1. conversion of aqueous [Hg(NO3)(H2O)5]⁺ and NO3⁻ into dissolved [Hg(NO3)2(H2O)4] plus H2O, ligand, in any protonation state: nitrate: ωB97M-V/SMD//B3LYP-D4 with no outer waters (remark: this method missed its lab check; the method's mean absolute error on like measurements is 9.3 log units) log10 of the stability constant at 25 °C 1.1, standard Gibbs free energy of reaction at 25 °C -6.5 kJ mol⁻¹
2. reaction [Rh(H2O)6]³⁺ + C3H4N2 ⇌ [Rh(C3H4N2)(H2O)5]³⁺ + H2O in aqueous solution, ligand, in any protonation state: pyrazole: r²SCAN-D4/SMD//B3LYP-D4 with 12 explicit outer waters (remark: the same calculation in ωB97M-V/SMD missed its lab check; the method's mean absolute error on like measurements is 2.9 log units) log10 of the stability constant at 25 °C 11.1
3. the aqueous equilibrium [Pd(C2H8N2)(H2O)2]²⁺ + C2H8N2 ⇌ [Pd(C2H8N2)2]²⁺ + 2 H2O, ligand, in any protonation state: ethylenediamine: ωB97M-V/SMD//B3LYP-D4 with no outer waters (remark: this method missed its lab check; the method's mean absolute error on like measurements is 9.3 log units) log10 of the stability constant at 25 °C 24.7, standard Gibbs free energy of reaction at 25 °C -140.7 kJ mol⁻¹
4. binding of the CH2N5⁻ anion to [Bi(CH3N5)(OH)(H2O)5]²⁺ yielding [Bi(CH3N5)2(OH)2(H2O)]⁺ + 3 H2O in water, ligand, in any protonation state: 5-aminotetrazolate: ωB97M-V/SMD//B3LYP-D4 with no outer waters (remark: this method missed its lab check; the method's mean absolute error on like measurements is 9.3 log units) log10 of the stability constant at 25 °C 8.3, standard Gibbs free energy of reaction at 25 °C -47.3 kJ mol⁻¹
5. formation of [Ag(C3H3N2)2]⁻ from [Ag(C3H4N2)(OH)] and C3H3N2⁻ in aqueous solution with release of H2O, ligand, in any protonation state: pyrazole: DLPNO-CCSD(T)/CBS//B3LYP-D4 plus ωB97M-V/SMD solvation with no outer waters (remark: the same calculation in ωB97M-V/SMD missed its lab check; the method's mean absolute error on like measurements is 9.5 log units) log10 of the stability constant at 25 °C 10.8
6. [Co(C2H3O2)(H2O)5]²⁺ + C2H3O2⁻ = [Co(C2H3O2)2(H2O)4]⁺ + H2O (aqueous), ligand, in any protonation state: acetate: ωB97M-V/SMD//B3LYP-D4 with 12 explicit outer waters (remark: this method missed its lab check; the method's mean absolute error on like measurements is 2.5 log units) log10 of the stability constant at 25 °C 4.4, standard Gibbs free energy of reaction at 25 °C -25.3 kJ mol⁻¹
7. conversion of aqueous [Pb(CH2N5)(H2O)4]⁺ and CH2N5⁻ into dissolved [Pb(CH2N5)2(H2O)3] plus H2O, ligand, in any protonation state: 5-aminotetrazolate: PBE0-D3(BJ)/SMD//B3LYP-D4 with no outer waters (remark: the same calculation in ωB97M-V/SMD missed its lab check; the method's mean absolute error on like measurements is 10.0 log units) log10 of the stability constant at 25 °C 2.4
8. binding of the C2H4NO2⁻ anion to [La(C2H4NO2)(H2O)8]²⁺ yielding [La(C2H4NO2)2(H2O)5]⁺ + 3 H2O in water, ligand, in any protonation state: glycinate: PBE0-D3(BJ)/SMD//B3LYP-D4 with 12 explicit outer waters (remark: the same calculation in ωB97M-V/SMD missed its lab check; the method's mean absolute error on like measurements is 3.3 log units) log10 of the stability constant at 25 °C 4.5
9. reaction [In(C3H4N2)2(H2O)4]³⁺ + C3H4N2 ⇌ [In(C3H4N2)3(H2O)3]³⁺ + H2O in aqueous solution, ligand, in any protonation state: imidazole: ωB97M-V/SMD//B3LYP-D4 with no outer waters (remark: this method missed its lab check; the method's mean absolute error on like measurements is 9.3 log units) log10 of the stability constant at 25 °C 5.7, standard Gibbs free energy of reaction at 25 °C -32.3 kJ mol⁻¹
10. conversion of aqueous [Ga(C2H3O2)2(H2O)4]⁺ and C2H3O2⁻ into dissolved [Ga(C2H3O2)3(H2O)3] plus H2O, ligand, in any protonation state: acetate: PBE0-D3(BJ)/SMD//B3LYP-D4 with no outer waters (remark: the same calculation in ωB97M-V/SMD missed its lab check; the method's mean absolute error on like measurements is 10.0 log units) log10 of the stability constant at 25 °C 9.8
11. aqueous complexation reaction [GeF(H2O)2]⁺ + F⁻ = [GeF2(H2O)]⁰ + H2O: PBE0-D3(BJ)/SMD//B3LYP-D4 with 12 explicit outer waters (remark: the same calculation in ωB97M-V/SMD missed its lab check; the method's mean absolute error on like measurements is 3.3 log units) log10 of the stability constant at 25 °C 5.3
12. binding of the H2PO4⁻ anion to [Ba(H2O)9]²⁺ yielding [Ba(H2PO4)(H2O)7]⁺ + 2 H2O in water, ligand, in any protonation state: phosphate: PBE0-D3(BJ)/SMD//B3LYP-D4 with 12 explicit outer waters (remark: the same calculation in ωB97M-V/SMD missed its lab check; the method's mean absolute error on like measurements is 3.3 log units) log10 of the stability constant at 25 °C -1.1
13. formation of [Sn(C3H4N2)2(H2O)3]²⁺ from [Sn(C3H4N2)(H2O)3]²⁺ and C3H4N2 in water, ligand, in any protonation state: pyrazole: r²SCAN-D4/SMD//B3LYP-D4 with no outer waters (remark: the same calculation in ωB97M-V/SMD missed its lab check; the method's mean absolute error on like measurements is 10.1 log units) log10 of the stability constant at 25 °C 0.2
14. reaction of [Ti(H2O)6]³⁺ with C2H4NO2⁻ in water to give [Ti(C2H5NO2)(OH)(H2O)4]²⁺ and H2O, ligand, in any protonation state: glycinate: LC-ωPBE-D3(BJ)/SMD//B3LYP-D4 with no outer waters (remark: the same calculation in ωB97M-V/SMD missed its lab check; the method's mean absolute error on like measurements is 10.4 log units) log10 of the stability constant at 25 °C 22.5
15. reaction of [VO(H2O)5]²⁺ with C2O4²⁻ in water to give [VO(C2O4)(H2O)3] and 2 H2O, ligand, in any protonation state: oxalate: PBE0-D3(BJ)/SMD//B3LYP-D4 with 12 explicit outer waters (remark: the same calculation in ωB97M-V/SMD missed its lab check; the method's mean absolute error on like measurements is 3.3 log units; a structure keeps a stray imaginary mode) log10 of the stability constant at 25 °C 12.4
16. [Au(CH3N5)(OH)(H2O)2]²⁺ + CH2N5⁻ = [Au(CH3N5)2(OH)2]⁺ + H2O (aqueous), ligand, in any protonation state: 5-aminotetrazolate: ωB97M-V/C-PCM//B3LYP-D4 with no outer waters (remark: the same calculation in ωB97M-V/SMD missed its lab check) log10 of the stability constant at 25 °C 32.1
17. reaction of [Zn(C6H5N3)(H2O)5]²⁺ with C6H5N3 in water to give [Zn(C6H5N3)2(H2O)4]²⁺ and H2O, ligand, in any protonation state: benzotriazole: PBE0-D3(BJ)/SMD//B3LYP-D4 with 12 explicit outer waters (remark: the same calculation in ωB97M-V/SMD missed its lab check; the method's mean absolute error on like measurements is 3.3 log units; a structure keeps a stray imaginary mode) log10 of the stability constant at 25 °C 3.8
18. [Mo(H2O)6]³⁺ + C6H5O7³⁻ ⇌ [Mo(C6H5O7)(H2O)3] + 3 H2O (aq), ligand, in any protonation state: citrate: ωB97M-V/SMD//B3LYP-D4 with no outer waters (remark: this method missed its lab check; the method's mean absolute error on like measurements is 9.3 log units) log10 of the stability constant at 25 °C 35.3, standard Gibbs free energy of reaction at 25 °C -201.8 kJ mol⁻¹
19. reaction [Ga(C6H5N3)(H2O)5]³⁺ + C6H5N3 ⇌ [Ga(C6H5N3)2(H2O)4]³⁺ + H2O in aqueous solution, ligand, in any protonation state: benzotriazole: ωB97M-V/SMD//B3LYP-D4 with no outer waters (remark: this method missed its lab check; the method's mean absolute error on like measurements is 9.3 log units) log10 of the stability constant at 25 °C 1.5, standard Gibbs free energy of reaction at 25 °C -8.5 kJ mol⁻¹
20. complexation reaction [Ca(H2O)9]²⁺ + Br⁻ → [CaBr(H2O)6]⁺ + 3 H2O in water: ωB97M-V/C-PCM//B3LYP-D4 with no outer waters (remark: the same calculation in ωB97M-V/SMD missed its lab check) log10 of the stability constant at 25 °C 3.1
21. the aqueous equilibrium [Au(NH2OH)(H2O)]⁺ + NH2OH ⇌ [Au(NH2OH)2]⁺ + H2O, ligand, in any protonation state: hydroxylamine: ωB97M-V/SMD//B3LYP-D4 with 12 explicit outer waters plus a DLPNO-CCSD(T) correction found without them (remark: the same calculation in ωB97M-V/SMD missed its lab check; the method's mean absolute error on like measurements is 2.3 log units) log10 of the stability constant at 25 °C 8.3
22. inner-sphere complex formation in water ([Bi(H2O)8]³⁺ + Br⁻ ⇌ [BiBr(H2O)7]²⁺ + H2O): ωB97M-V/SMD//B3LYP-D4 with 12 explicit outer waters (remark: this method missed its lab check; the method's mean absolute error on like measurements is 2.5 log units) log10 of the stability constant at 25 °C -0.7, standard Gibbs free energy of reaction at 25 °C 3.9 kJ mol⁻¹
23. aqueous 1:1 reaction of [Ce(H2O)8]³⁺ with the SO3²⁻ anion yielding [Ce(SO3)(H2O)7]⁺ plus H2O, ligand, in any protonation state: sulfite: ωB97M-V/SMD//B3LYP-D4 with 12 explicit outer waters (remark: this method missed its lab check; the method's mean absolute error on like measurements is 2.5 log units) log10 of the stability constant at 25 °C 5.8, standard Gibbs free energy of reaction at 25 °C -33.2 kJ mol⁻¹
24. the aqueous equilibrium [Al(H2O)6]³⁺ + C9H6NO⁻ ⇌ [Al(C9H6NO)(H2O)4]²⁺ + 2 H2O, ligand, in any protonation state: 8-hydroxyquinolinate: r²SCAN-D4/SMD//B3LYP-D4 with no outer waters (remark: the same calculation in ωB97M-V/SMD missed its lab check; the method's mean absolute error on like measurements is 10.1 log units) log10 of the stability constant at 25 °C 23.1